compound & space group & case & method & DOS within ~0.2 eV of E$_F$ [states/eV per atom] \\
\hline
PtMo$_2$Se$_2$Te$_4$ & P$\bar{6}$m2 & - & rev-vdW-DF2 & 0.401 \\
Nb$_4$V$_2$Mo$_3$ & P$\bar{3}$m1 & +2% biaxial strain in the (0001) plane & DFT-LDA & 1.037 \\